Computed values

SrAu2PdGe in Imm2
functional: BEEF-vdW
DOS within ~0.2 eV of E$_{F}$: 0.481 states/eV per atom

In$_{2}$SrH$_{2}$ in P-3m1
functional: DFT-PBEsol
ΔE$_{f}$: -0.32 eV atom⁻¹